First-principles data

r²SCAN predicts that the (0 0 1) facet of Pb3TiO5 (lead titanium oxide) (No. 59) has an ionisation energy of 5.62 eV.
r²SCAN predicts that the (301) surface of rutile GeO2 (P42/mnm) has an ionisation energy of 7.86 eV.